Calculated properties

intermediate of the gas-phase ligand exchange AlCl3 + Al(N(CH3)2)3 → Al(N(CH3)2)Cl2 + Al(N(CH3)2)2Cl, singlet state, old and new bonds both present
functional: ωB97X-D3(BJ)
entropy at 298 K and 1 bar relative to the separated reactants: -181.1 J/(mol K)
total Hirshfeld charge on the first reactant's atoms: -0.08 e

SiHCl2* → SiCl2* + H* on W(110)
functional: RPBE//rev-vdW-DF2
remark: further bonds break past the saddle
activation barrier from the adsorbed reactant: 0.12 eV